DFT results

NbIrSn [F-43m] by PBEsol+DMFT → maximum PM-phase persistent d-shell moment 0.061 μB, maximum equal-time d-shell moment 1.709 μB
Ti2PtSi2 [No. 71] by PBEsol+DMFT → maximum PM-phase persistent d-shell moment 0.151 μB, maximum equal-time d-shell moment 1.646 μB, mass enhancement m*/m 1.154
ScZrV2P2 [No. 107] by PBEsol+DMFT → maximum PM-phase persistent d-shell moment 0.117 μB, maximum equal-time d-shell moment 1.813 μB, mass enhancement m*/m 1.174
orthorhombic copper metagermanate [No. 51], -1.5% [010] uniaxial strain, lateral dimensions fixed by PBEsol+DMFT (remark: not the ground state) → maximum PM-phase persistent d-shell moment 0.858 μB, maximum equal-time d-shell moment 0.938 μB
Cu2CdTiS4 [I-42m], -0.5% uniaxial strain along [100] by PBEsol+DMFT → maximum PM-phase persistent d-shell moment 0.000 μB, maximum equal-time d-shell moment 1.477 μB
Sr3Cu2O5 [No. 71] by PBEsol+DMFT (remark: doubtful: the run may have ended in a false, metastable or unconverged electronic or spin state) → maximum PM-phase persistent d-shell moment 0.462 μB, maximum equal-time d-shell moment 0.844 μB, mass enhancement m*/m 4.013
Ta2NbMo3 [No. 123] by PBEsol+DMFT → maximum PM-phase persistent d-shell moment 0.088 μB, maximum equal-time d-shell moment 1.742 μB, mass enhancement m*/m 1.073
InGaAlVAs4 [Pm], +0.8% uniaxial strain along [100] by PBEsol+DMFT → maximum PM-phase persistent d-shell moment 2.213 μB, maximum equal-time d-shell moment 2.578 μB